Within r2SCAN, H interstitial (H_i) near the interface, nitrided SiO2 on 4H-SiC polar faces (1.2 Å into the amorphous SiO2 from interface 2, the C face, (000-1), of 4H-SiC against nitrided SiO2, bonded to 1 N at charge +1, bonded to 1 O at charge -1) (remark: one site in one model; shallow levels aren't counted; the H stays a proton, with its electrons on the stack's own atoms; its depth differs with its charge) is found to have a thermodynamically stable charge state with EF at the 4H-SiC valence band maximum of 1 e and a stable charge state for EF at the 4H-SiC conduction band minimum of -1 e.